DFT results

W6Os7 [R-3m], at the lattice parameters of W6Fe7
functional: r2SCAN
DOS near EF (about ±0.4 eV): 0.655 states/eV per atom

Ti4ZnRh [P4/nmm], +1.5% axial strain in the [110] direction
functional: r2SCAN
DOS near EF (about ±0.4 eV): 0.656 states/eV per atom
strain energy: 1.516 meV/atom
axial stress under uniaxial loading (tensile positive): 2.480 GPa

Hf2Te [C2/m], +2% biaxial strain in the (001) plane
functional: HSE06
DOS near EF (about ±0.4 eV): 0.474 states/eV per atom
strain energy: 9.843 meV/atom
⟨σ∥⟩ (tension positive): 3.163 GPa

Cs2LiRuC6N6 [Fm-3m]
functional: AM05
DOS near EF (about ±0.4 eV): 0.358 states/eV per atom
spin polarisation near the Fermi level: -35.58 %
largest on-site spin moment: 0.566 μ_B

Ta3O8 [Pmma], +1.5% uniaxial strain along [010], other dimensions held
functional: HSE06
DOS near EF (about ±0.4 eV): 0.331 states/eV per atom
strain energy: 5.916 meV/atom
axial stress under uniaxial loading (tensile positive): 9.218 GPa

CoAuCuBi3 [P-3m1], ε_biax = -2.4% in the (11-20) plane, all other strains zero
functional: BLYP
DOS near EF (about ±0.4 eV): 0.650 states/eV per atom

Mn2Cd5Ga [Pbam]
functional: r2SCAN
DOS near EF (about ±0.4 eV): 0.450 states/eV per atom
spin polarisation near the Fermi level: -31.48 %
largest on-site spin moment: 4.124 μ_B

LaFe2Si2N [Cmmm]
functional: r2SCAN-L
remark: not the ground state
DOS near EF (about ±0.4 eV): 0.731 states/eV per atom
largest on-site spin moment: 1.424 μ_B